Computed values

| Compound | Space group | Case | Method | Remark | Result |
|---|---|---|---|---|---|
| A-lanthana | - | substitutional Si impurity at the La site, total magnetic moment 1 μB for q = 0 and 0 μB for q = -1, metastable configuration at q = 0 | HISS | one charge is never the lowest (negative U); such values missed their lab check | lattice relaxation energy in charge state 0, starting from the relaxed structure of charge state -1 1.47 eV; electron–phonon coupling strength (Huang–Rhys factor) in charge state 0, from the geometry of charge state -1 41; effective phonon energy ħΩ in charge state 0, along the 0/-1 configuration coordinate 32 meV; lattice relaxation energy in charge state -1, starting from the relaxed structure of charge state 0 1.42 eV; electron–phonon coupling strength (Huang–Rhys factor) in charge state -1, from the geometry of charge state 0 38; effective phonon energy ħΩ in charge state -1, along the 0/-1 configuration coordinate 33 meV |
| wurtzite ZnO | P63mc | Ag on Zn's site next to a vacancy of O, net spin 1 μB at charge +2 and 0 μB at charge +1 | HISS | such values missed their lab check | lattice relaxation energy in charge state +2, starting from the relaxed structure of charge state +1 0.94 eV; electron–phonon coupling strength (Huang–Rhys factor) in charge state +2, from the geometry of charge state +1 57; effective phonon energy ħΩ in charge state +2, along the +2/+1 configuration coordinate 13 meV; lattice relaxation energy in charge state +1, starting from the relaxed structure of charge state +2 1.09 eV; electron–phonon coupling strength (Huang–Rhys factor) in charge state +1, from the geometry of charge state +2 62; effective phonon energy ħΩ in charge state +1, along the +2/+1 configuration coordinate 15 meV |
| rutile GeO2 | P42/mnm | Tc on Ge's site, net spin 2 μB at charge +1 and 3 μB at charge 0 | HISS | such values missed their lab check | lattice relaxation energy in charge state +1, starting from the relaxed structure of charge state 0 0.95 eV; electron–phonon coupling strength (Huang–Rhys factor) in charge state +1, from the geometry of charge state 0 13; effective phonon energy ħΩ in charge state +1, along the +1/0 configuration coordinate 67 meV; lattice relaxation energy in charge state 0, starting from the relaxed structure of charge state +1 1.02 eV; electron–phonon coupling strength (Huang–Rhys factor) in charge state 0, from the geometry of charge state +1 14; effective phonon energy ħΩ in charge state 0, along the +1/0 configuration coordinate 68 meV |
| cubic boron arsenide | F-43m, No. 216 | substitutional Mn impurity at the B site, total magnetic moment 3 μB for q = +1 and 4 μB for q = 0 | DD-r2SCAN | may be a broken-symmetry spin state; such values missed their lab check | lattice relaxation energy in charge state +1, starting from the relaxed structure of charge state 0 0.07 eV; electron–phonon coupling strength (Huang–Rhys factor) in charge state +1, from the geometry of charge state 0 3.3; effective phonon energy ħΩ in charge state +1, along the +1/0 configuration coordinate 20 meV; lattice relaxation energy in charge state 0, starting from the relaxed structure of charge state +1 0.08 eV; electron–phonon coupling strength (Huang–Rhys factor) in charge state 0, from the geometry of charge state +1 3.7; effective phonon energy ħΩ in charge state 0, along the +1/0 configuration coordinate 22 meV |
| beta-Ga2O3 | C2/m | Se on O's site, on the O site with 4 Ga neighbours at a mean 2.01 Å, net spin 0 μB at charge +6 and 1 μB at charge +5 | DFT-HSE06 | it has rearranged away from the named sites; one charge is never the lowest (negative U); an unsure charge correction; such values missed their lab check | lattice relaxation energy in charge state +6, starting from the relaxed structure of charge state +5 2.19 eV; electron–phonon coupling strength (Huang–Rhys factor) in charge state +6, from the geometry of charge state +5 41; effective phonon energy ħΩ in charge state +6, along the +6/+5 configuration coordinate 50 meV; effective phonon energy ħΩ in charge state +5, along the +6/+5 configuration coordinate 32 meV |
| monoclinic hafnia | P2_1/c, No. 14 | complex of a substitutional Sn impurity at the Hf site and interstitial H, total magnetic moment 0 μB for q = +1 and 1 μB for q = 0 | HISS | one charge is never the lowest (negative U); such values missed their lab check | lattice relaxation energy in charge state +1, starting from the relaxed structure of charge state 0 1.54 eV; electron–phonon coupling strength (Huang–Rhys factor) in charge state +1, from the geometry of charge state 0 28; effective phonon energy ħΩ in charge state +1, along the +1/0 configuration coordinate 51 meV; lattice relaxation energy in charge state 0, starting from the relaxed structure of charge state +1 1.29 eV; electron–phonon coupling strength (Huang–Rhys factor) in charge state 0, from the geometry of charge state +1 27; effective phonon energy ħΩ in charge state 0, along the +1/0 configuration coordinate 43 meV |
| monoclinic ZrO2 | P21/c | Pt on Zr's site, net spin 1 μB at charge -3 and 0 μB at charge -4, in a metastable form at charge -3 | DFT-HSE06 | it has rearranged away from the named sites; one charge is never the lowest (negative U); such values missed their lab check | lattice relaxation energy in charge state -3, starting from the relaxed structure of charge state -4 1.22 eV; electron–phonon coupling strength (Huang–Rhys factor) in charge state -3, from the geometry of charge state -4 45; effective phonon energy ħΩ in charge state -3, along the -3/-4 configuration coordinate 22 meV; lattice relaxation energy in charge state -4, starting from the relaxed structure of charge state -3 1.45 eV; electron–phonon coupling strength (Huang–Rhys factor) in charge state -4, from the geometry of charge state -3 63; effective phonon energy ħΩ in charge state -4, along the -3/-4 configuration coordinate 20 meV |
| diamond cubic Si | Fd-3m | Ge on Si's site next to interstitial Cu, net spin 0 μB at charge +1 and 1 μB at charge 0 | DFT-r2SCAN | depends on the cell's size; such values missed their lab check | lattice relaxation energy in charge state +1, starting from the relaxed structure of charge state 0 0.01 eV; electron–phonon coupling strength (Huang–Rhys factor) in charge state +1, from the geometry of charge state 0 0.25; effective phonon energy ħΩ in charge state +1, along the +1/0 configuration coordinate 33 meV; lattice relaxation energy in charge state 0, starting from the relaxed structure of charge state +1 0.01 eV; electron–phonon coupling strength (Huang–Rhys factor) in charge state 0, from the geometry of charge state +1 0.24; effective phonon energy ħΩ in charge state 0, along the +1/0 configuration coordinate 33 meV |
| rutile titania | P4_2/mnm, No. 136 | substitutional Zn impurity at the Ti site, total magnetic moment 1 μB for q = -1 and 0 μB for q = -2 | HISS | one charge is never the lowest (negative U); depends on the cell's size; from an extrapolated curve; such values missed their lab check | lattice relaxation energy in charge state -1, starting from the relaxed structure of charge state -2 1.61 eV; electron–phonon coupling strength (Huang–Rhys factor) in charge state -1, from the geometry of charge state -2 40 |
| IGZO (InGaZnO4) | P2/m, No. 10 | complex of a substitutional Al impurity at the Ga site and a missing Zn atom, ordered cations, spin moment of 1 μB in the -1 charge state and 0 μB in the -2 charge state | DD-r2SCAN | one charge is never the lowest (negative U); such values missed their lab check | lattice relaxation energy in charge state -1, starting from the relaxed structure of charge state -2 1.08 eV; electron–phonon coupling strength (Huang–Rhys factor) in charge state -1, from the geometry of charge state -2 40; effective phonon energy ħΩ in charge state -1, along the -1/-2 configuration coordinate 23 meV; lattice relaxation energy in charge state -2, starting from the relaxed structure of charge state -1 1.54 eV; electron–phonon coupling strength (Huang–Rhys factor) in charge state -2, from the geometry of charge state -1 44; effective phonon energy ħΩ in charge state -2, along the -1/-2 configuration coordinate 32 meV |
| HZO (HfZrO4) | Pc, No. 7 | substitutional C impurity at the O site, O site, CN = 1 Hf + 2 Zr, ⟨d⟩ = 2.11 Å, M = 1 μB (q = +1) and 0 μB (q = 0), metastable geometry for q = +1 | DD-r2SCAN | one charge is never the lowest (negative U); such values missed their lab check | lattice relaxation energy in charge state +1, starting from the relaxed structure of charge state 0 1.15 eV; electron–phonon coupling strength (Huang–Rhys factor) in charge state +1, from the geometry of charge state 0 29; effective phonon energy ħΩ in charge state +1, along the +1/0 configuration coordinate 34 meV; lattice relaxation energy in charge state 0, starting from the relaxed structure of charge state +1 1.08 eV; electron–phonon coupling strength (Huang–Rhys factor) in charge state 0, from the geometry of charge state +1 28; effective phonon energy ħΩ in charge state 0, along the +1/0 configuration coordinate 32 meV |
| carbon (C) | Fd-3m, No. 227 | Pd on a lattice site, total magnetic moment 1 μB for q = +1 and 2 μB for q = 0 | DFT-HSE06 | the spin is unsure; such values missed their lab check | lattice relaxation energy in charge state +1, starting from the relaxed structure of charge state 0 0.25 eV; electron–phonon coupling strength (Huang–Rhys factor) in charge state +1, from the geometry of charge state 0 7.6; effective phonon energy ħΩ in charge state +1, along the +1/0 configuration coordinate 33 meV; lattice relaxation energy in charge state 0, starting from the relaxed structure of charge state +1 0.23 eV; electron–phonon coupling strength (Huang–Rhys factor) in charge state 0, from the geometry of charge state +1 7.0; effective phonon energy ħΩ in charge state 0, along the +1/0 configuration coordinate 32 meV |
| cubic scandia | Ia-3, No. 206 | substitutional Al impurity at the Sc site, Sc site with 6 O ligands, mean bond length 2.12 Å, net spin moment 1 μB when the charge is +1 and 0 μB when it is 0, metastable geometry at charge 0 | DD-r2SCAN | from an extrapolated curve; such values missed their lab check | lattice relaxation energy in charge state +1, starting from the relaxed structure of charge state 0 1.49 eV; electron–phonon coupling strength (Huang–Rhys factor) in charge state +1, from the geometry of charge state 0 33 |
| zinc-blende SiGe | F-43m | C on Si's site next to a vacancy of Ge, an ordered alloy, net spin 1 μB at charge -1 and 0 μB at charge -2 | DFT-HSE06 | the same atoms are lower as another defect; such values missed their lab check | lattice relaxation energy in charge state -1, starting from the relaxed structure of charge state -2 0.17 eV; electron–phonon coupling strength (Huang–Rhys factor) in charge state -1, from the geometry of charge state -2 7.2; effective phonon energy ħΩ in charge state -1, along the -1/-2 configuration coordinate 24 meV; lattice relaxation energy in charge state -2, starting from the relaxed structure of charge state -1 0.14 eV; electron–phonon coupling strength (Huang–Rhys factor) in charge state -2, from the geometry of charge state -1 6.3; effective phonon energy ħΩ in charge state -2, along the -1/-2 configuration coordinate 22 meV |
| 4H-SiC | P63mc | Al on Si's site next to Si on C's site, on the quasi-cubic site of C and the quasi-cubic site of Si, net spin 0 μB at charge +1 and 1 μB at charge 0 | HISS | such values missed their lab check | lattice relaxation energy in charge state +1, starting from the relaxed structure of charge state 0 0.53 eV; electron–phonon coupling strength (Huang–Rhys factor) in charge state +1, from the geometry of charge state 0 12; effective phonon energy ħΩ in charge state +1, along the +1/0 configuration coordinate 39 meV; lattice relaxation energy in charge state 0, starting from the relaxed structure of charge state +1 0.56 eV; electron–phonon coupling strength (Huang–Rhys factor) in charge state 0, from the geometry of charge state +1 13; effective phonon energy ħΩ in charge state 0, along the +1/0 configuration coordinate 40 meV |
| low quartz (silicon dioxide) | - | complex of a substitutional Mg impurity at the Si site and a substitutional P impurity at the Si site, total magnetic moment 1 μB for q = -2 and 0 μB for q = -3 | HISS | one charge is never the lowest (negative U); the pair isn't bound at some charges; an unsure charge correction; such values missed their lab check | lattice relaxation energy in charge state -2, starting from the relaxed structure of charge state -3 3.12 eV; lattice relaxation energy in charge state -3, starting from the relaxed structure of charge state -2 3.04 eV |
| diamond-cubic germanium | - | complex of C on a lattice site and P on a lattice site, total magnetic moment 0 μB for q = +1 and 1 μB for q = 0 | HISS | a lower electronic state was found; the pair isn't bound at some charges; from an extrapolated curve; such values missed their lab check | lattice relaxation energy in charge state 0, starting from the relaxed structure of charge state +1 0.83 eV |
| gallium antimonide-I | - | substitutional Fe impurity at the Ga site | r2SCAN+rVV10 with HSE06 band edges | an unsure finite-size correction; unreliable, as a larger cell changes the relaxation energy greatly; this method missed its lab check on levels | Franck-Condon shift d_FC for capture of an electron by a center of charge 0 0.09 eV |
| MgO | Fm-3m | Hg on Mg's site, net spin 1 μB at charge +1 and 0 μB at charge 0 | HISS | such values missed their lab check | lattice relaxation energy in charge state +1, starting from the relaxed structure of charge state 0 1.11 eV; electron–phonon coupling strength (Huang–Rhys factor) in charge state +1, from the geometry of charge state 0 17; effective phonon energy ħΩ in charge state +1, along the +1/0 configuration coordinate 58 meV; lattice relaxation energy in charge state 0, starting from the relaxed structure of charge state +1 1.28 eV; electron–phonon coupling strength (Huang–Rhys factor) in charge state 0, from the geometry of charge state +1 19; effective phonon energy ħΩ in charge state 0, along the +1/0 configuration coordinate 62 meV |
| rhombohedral perovskite LAO | - | substitutional Ni impurity at the Al site, total magnetic moment 1 μB for q = 0 and 2 μB for q = -1 | DD-r2SCAN | such values missed their lab check | lattice relaxation energy in charge state 0, starting from the relaxed structure of charge state -1 1.16 eV; electron–phonon coupling strength (Huang–Rhys factor) in charge state 0, from the geometry of charge state -1 24; effective phonon energy ħΩ in charge state 0, along the 0/-1 configuration coordinate 43 meV; lattice relaxation energy in charge state -1, starting from the relaxed structure of charge state 0 1.36 eV; electron–phonon coupling strength (Huang–Rhys factor) in charge state -1, from the geometry of charge state 0 27; effective phonon energy ħΩ in charge state -1, along the 0/-1 configuration coordinate 44 meV |
| bixbyite indium(III) oxide | Ia-3, No. 206 | complex of a substitutional Mg impurity at the In site and a missing In atom, first In site 6-coordinate by O, mean 2.18 Å, second In site 6-coordinate by O, mean 2.19 Å, spin-only moments 3 μB (charge +1) and 2 μB (charge 0) | DD-r2SCAN | the same atoms are lower as another defect; such values missed their lab check | lattice relaxation energy in charge state +1, starting from the relaxed structure of charge state 0 0.96 eV; electron–phonon coupling strength (Huang–Rhys factor) in charge state +1, from the geometry of charge state 0 31; effective phonon energy ħΩ in charge state +1, along the +1/0 configuration coordinate 27 meV; lattice relaxation energy in charge state 0, starting from the relaxed structure of charge state +1 1.16 eV; electron–phonon coupling strength (Huang–Rhys factor) in charge state 0, from the geometry of charge state +1 34; effective phonon energy ħΩ in charge state 0, along the +1/0 configuration coordinate 30 meV |
| 2H-aluminum nitride | - | interstitial Al, total magnetic moment 1 μB for q = 0 and 0 μB for q = -1, metastable configuration at q = 0 | DD-r2SCAN | such values missed their lab check | lattice relaxation energy in charge state 0, starting from the relaxed structure of charge state -1 1.08 eV; electron–phonon coupling strength (Huang–Rhys factor) in charge state 0, from the geometry of charge state -1 35; effective phonon energy ħΩ in charge state 0, along the 0/-1 configuration coordinate 26 meV; lattice relaxation energy in charge state -1, starting from the relaxed structure of charge state 0 0.96 eV; electron–phonon coupling strength (Huang–Rhys factor) in charge state -1, from the geometry of charge state 0 30; effective phonon energy ħΩ in charge state -1, along the 0/-1 configuration coordinate 27 meV |
| wurtzite beryllia | - | missing O atom, total magnetic moment 1 μB for q = +1 and 0 μB for q = 0 | DFT-HSE06 | such values missed their lab check | lattice relaxation energy in charge state +1, starting from the relaxed structure of charge state 0 1.89 eV; electron–phonon coupling strength (Huang–Rhys factor) in charge state +1, from the geometry of charge state 0 23; effective phonon energy ħΩ in charge state +1, along the +1/0 configuration coordinate 74 meV; lattice relaxation energy in charge state 0, starting from the relaxed structure of charge state +1 1.84 eV; electron–phonon coupling strength (Huang–Rhys factor) in charge state 0, from the geometry of charge state +1 21; effective phonon energy ħΩ in charge state 0, along the +1/0 configuration coordinate 81 meV |
| hafnium orthosilicate (HfSiO4) | I4_1/amd, No. 141 | substitutional Zn impurity at the Hf site, total magnetic moment 1 μB for q = +1 and 0 μB for q = 0 | DFT-r2SCAN | the same atoms are lower as another defect; the spin is unsure; one charge would lose its carrier to a band; from an extrapolated curve; such values missed their lab check | lattice relaxation energy in charge state +1, starting from the relaxed structure of charge state 0 0.35 eV; electron–phonon coupling strength (Huang–Rhys factor) in charge state +1, from the geometry of charge state 0 5.0 |